Calculated properties

With scalar-relativistic CCSD(T), we obtain for a neutral Zn atom interacting with a neutral Ir atom in vacuum (zero of energy at infinitely separated atoms, lowest electronic state obtained) (remark: not checked against measurements; lacks spin-orbit coupling, which matters here) an interaction energy (1 Å apart) of 169.3 eV, an interaction energy (1.1 Å apart) of 105.7 eV, an interaction energy (1.2 Å apart) of 66.78 eV, an interaction energy (1.4 Å apart) of 26.91 eV, an interaction energy (1.5 Å apart) of 16.87 eV and an interaction energy (2 Å apart) of 0.610 eV.

Calculations on a neutral Si atom interacting with a neutral Cr atom in vacuum (zero of energy at infinitely separated atoms, lowest electronic state obtained) with scalar-relativistic CCSD(T) (remark: not checked against measurements; less sure, as one determinant describes the pair poorly) yield an interaction energy (0.7 Å apart) of 267.8 eV.

With scalar-relativistic Hartree-Fock, we obtain for a neutral B atom interacting with a neutral Br atom in vacuum (zero of energy at infinitely separated atoms, lowest electronic state obtained) (remark: not checked against measurements) an interaction energy (0.125 Å apart) of 8363.4 eV, an interaction energy (0.15 Å apart) of 6034.1 eV, an interaction energy (0.2 Å apart) of 3450.1 eV, an interaction energy (0.25 Å apart) of 2186.9 eV, an interaction energy (0.3 Å apart) of 1499.5 eV and an interaction energy (0.35 Å apart) of 1067.1 eV.

With scalar-relativistic ωB97M-V, we obtain for a neutral Be atom interacting with a neutral Se atom in vacuum (zero of energy at infinitely separated atoms, lowest electronic state obtained) (remark: not checked against measurements) an interaction energy (1.4 Å apart) of 1.983 eV, an interaction energy (1.5 Å apart) of -0.300 eV and an interaction energy (1.6 Å apart) of -1.667 eV.

Calculations on an isolated pair of neutral Li and Y atoms (lowest electronic state found, relative to the separate atoms) with scalar-relativistic r²SCAN (remark: not checked against measurements) yield an interaction energy (1.4 Å apart) of 6.735 eV, an interaction energy (1.5 Å apart) of 4.636 eV, an interaction energy (1.6 Å apart) of 3.225 eV, an interaction energy (1.8 Å apart) of 1.529 eV, an interaction energy (2 Å apart) of 0.564 eV and an interaction energy (2.2 Å apart) of -0.019 eV.

With scalar-relativistic ωB97M-V, we obtain for a neutral Sb atom interacting with a neutral Ba atom in vacuum (zero of energy at infinitely separated atoms, lowest electronic state obtained) (remark: not checked against measurements) an interaction energy (0.8 Å apart) of 788.2 eV, an interaction energy (0.9 Å apart) of 505.0 eV, an interaction energy (1 Å apart) of 327.9 eV, an interaction energy (1.1 Å apart) of 219.5 eV, an interaction energy (1.2 Å apart) of 150.8 eV and an interaction energy (1.3 Å apart) of 105.6 eV.

Calculations on a neutral Be atom interacting with a neutral Ba atom in vacuum (zero of energy at infinitely separated atoms, lowest electronic state obtained) with scalar-relativistic CCSD(T) (remark: not checked against measurements; less sure, as one determinant describes the pair poorly) yield an interaction energy (2 Å apart) of 2.961 eV.

With scalar-relativistic LDA, we obtain for a neutral Zr atom interacting with a neutral Ru atom in vacuum (zero of energy at infinitely separated atoms, lowest electronic state obtained) (remark: not checked against measurements) an interaction energy (0.3 Å apart) of 10480.4 eV, an interaction energy (0.35 Å apart) of 7119.4 eV, an interaction energy (0.4 Å apart) of 5050.5 eV, an interaction energy (0.45 Å apart) of 3539.5 eV, an interaction energy (0.5 Å apart) of 2545.8 eV and an interaction energy (0.6 Å apart) of 1429.1 eV.

With scalar-relativistic ωB97M-V, we obtain for the Mn + Mn system (two neutral atoms in free space) (zero of energy at infinitely separated atoms, lowest electronic state obtained) (remark: not checked against measurements) an interaction energy (1.8 Å apart) of 3.427 eV, an interaction energy (2 Å apart) of 2.240 eV, an interaction energy (2.2 Å apart) of 1.352 eV and an interaction energy (2.4 Å apart) of 1.080 eV.

Calculations on a neutral P atom interacting with a neutral Pt atom in vacuum (zero of energy at infinitely separated atoms, lowest electronic state obtained) with scalar-relativistic r²SCAN (remark: not checked against measurements) yield an interaction energy (0.25 Å apart) of 10812.7 eV, an interaction energy (0.3 Å apart) of 6912.8 eV, an interaction energy (0.35 Å apart) of 4643.8 eV, an interaction energy (0.4 Å apart) of 3226.5 eV, an interaction energy (0.45 Å apart) of 2286.7 eV and an interaction energy (0.5 Å apart) of 1650.5 eV.

With scalar-relativistic Hartree-Fock, we obtain for a neutral N atom interacting with a neutral K atom in vacuum (zero of energy at infinitely separated atoms, lowest electronic state obtained) (remark: not checked against measurements) an interaction energy (0.35 Å apart) of 899.3 eV, an interaction energy (0.4 Å apart) of 652.2 eV, an interaction energy (0.45 Å apart) of 490.4 eV, an interaction energy (0.5 Å apart) of 377.7 eV, an interaction energy (0.6 Å apart) of 225.5 eV and an interaction energy (0.7 Å apart) of 130.6 eV.

Calculations on an isolated pair of neutral Cu and Sb atoms (lowest electronic state found, relative to the separate atoms) with scalar-relativistic ωB97M-V (remark: not checked against measurements) yield an interaction energy (1.3 Å apart) of 39.69 eV, an interaction energy (1.4 Å apart) of 24.75 eV, an interaction energy (1.5 Å apart) of 15.16 eV, an interaction energy (1.6 Å apart) of 8.925 eV, an interaction energy (1.8 Å apart) of 2.167 eV and an interaction energy (2 Å apart) of -0.666 eV.

With scalar-relativistic LDA, we obtain for the Zn + Zn system (two neutral atoms in free space) (zero of energy at infinitely separated atoms, lowest electronic state obtained) (remark: not checked against measurements) an interaction energy (2 Å apart) of 0.991 eV, an interaction energy (2.2 Å apart) of 0.239 eV, an interaction energy (2.4 Å apart) of -0.077 eV, an interaction energy (2.6 Å apart) of -0.194 eV and an interaction energy (2.8 Å apart) of -0.220 eV.

Calculations on a neutral N atom interacting with a neutral Te atom in vacuum (zero of energy at infinitely separated atoms, lowest electronic state obtained) with scalar-relativistic r²SCAN (remark: not checked against measurements) yield an interaction energy (1 Å apart) of 66.39 eV, an interaction energy (1.1 Å apart) of 40.30 eV, an interaction energy (1.2 Å apart) of 22.97 eV, an interaction energy (1.3 Å apart) of 11.93 eV, an interaction energy (1.4 Å apart) of 5.116 eV and an interaction energy (1.5 Å apart) of 1.066 eV.

With scalar-relativistic Hartree-Fock, we obtain for an isolated pair of neutral Mg and In atoms (lowest electronic state found, relative to the separate atoms) (remark: not checked against measurements) an interaction energy (0.2 Å apart) of 10565.0 eV, an interaction energy (0.25 Å apart) of 6498.3 eV, an interaction energy (0.3 Å apart) of 4298.3 eV, an interaction energy (0.35 Å apart) of 3002.5 eV, an interaction energy (0.4 Å apart) of 2140.3 eV and an interaction energy (0.45 Å apart) of 1540.2 eV.

With scalar-relativistic r²SCAN, we obtain for an isolated pair of neutral C and As atoms (lowest electronic state found, relative to the separate atoms) (remark: not checked against measurements) an interaction energy (0.9 Å apart) of 52.45 eV, an interaction energy (1 Å apart) of 30.38 eV, an interaction energy (1.1 Å apart) of 15.93 eV, an interaction energy (1.2 Å apart) of 6.735 eV, an interaction energy (1.3 Å apart) of 1.133 eV and an interaction energy (1.4 Å apart) of -2.084 eV.